Computed values

Compound	Space group	System	Theory	Remark	Result
Ir3CoSi4	Pm, #6	-	MACE-MPA-0 (machine-learned potential)	-	bulk modulus 188 GPa
GeZrO4	P-4m2	-	TPSS	doubtful	hole effective mass (harmonic mean over directions) 1.520 m0
Hf2InCsO6	P4/mmm, #123	-	SevenNet-l3i5 (machine-learned potential)	-	formation energy -2.4 eV atom⁻¹
Pb6SiO8	P63mc	-	HSE	-	calculated E_g^dir 3.272 eV
ordered CaZr0.5Hf0.5O3	P4/mmm, #123	-	HSEsol	-	calculated energy gap 4.9 eV
Ni9PtPdMn	P4mm, #99	-	GGA-PBE	-	DOS near E_F (about ±0.4 eV) 1.316 states/eV per atom; electron spin polarization in an energy window around E_F -37.17 %; largest on-site spin moment 3.058 μ_B
AlGa5P6	Pm, #6	-1.5% biaxial strain in the (001) plane	HSE06@PBE	-	calculated energy gap 2.1 eV
Ti2PbSnO6	P4mm, #99	-	GGA-PBE	doubtful	average nearest-neighbor distance at the 4-coordinate Sn site 2.345 Å
ordered MoGe0.5Si1.5	Amm2, #38	+0.8% uniaxial strain along [100]	r²SCAN	-	unit-cell edge length a 4.608 Å; unit-cell edge length b 4.571 Å; c lattice constant 7.903 Å; theoretical density 6.957 g/cm³; average nearest-neighbor distance 2.599 Å; smallest first-neighbour distance of molybdenum 2.605 Å
Al2GaPAs2	P3m1, #156	+1% uniaxial strain along [0001]	GGA-PBEsol	without LO-TO splitting	ω_max(Γ) 414 cm⁻¹
VCuLiO4	Imma, #74	-3% biaxial strain in the (010) plane	GGA-PBEsol	doubtful	average in-plane normal stress (+ tensile, − compressive) -6.363 GPa
WTiBi2O8	C2, #5	+1.2% uniaxial strain along [010]	GGA-PBE	-	hole effective mass (harmonic mean over directions) 0.746 m0; strain-induced change in total energy 0.289 meV/atom; stress along the uniaxial loading direction (positive for tension) 0.848 GPa